BaRhPdSb2 in P4/nmm by r²SCAN -> computed band gap with spin-orbit coupling 0.00 eV
SrZnSn in P63/mmc by HSE -> computed band gap with spin-orbit coupling 0.00 eV
TaWMo2 in P4/mmm by r²SCAN -> computed band gap with spin-orbit coupling 0.00 eV
Zr4W3 in P6/mmm by r²SCAN -> computed band gap with spin-orbit coupling 0.00 eV
Y7Au2S2 in Imm2 by r²SCAN -> computed band gap with spin-orbit coupling 0.00 eV
HfMnAu4 in C2/m by r²SCAN -> computed band gap with spin-orbit coupling 0.00 eV
HfMnNi6 in P63/mmc by r²SCAN -> computed band gap with spin-orbit coupling 0.00 eV
Mg4AlSn in P4/mmm by r²SCAN -> computed band gap with spin-orbit coupling 0.00 eV
Ca3Ni2Sn4 in C2/m by r²SCAN -> computed band gap with spin-orbit coupling 0.00 eV
La6FeBi2 in Fm-3m by r2SCAN+rVV10 -> computed band gap with spin-orbit coupling 0.00 eV
Rh2PtZn8 in Immm by r²SCAN -> computed band gap with spin-orbit coupling 0.00 eV
Ir2ZnIn2 in C2/c by r²SCAN -> computed band gap with spin-orbit coupling 0.00 eV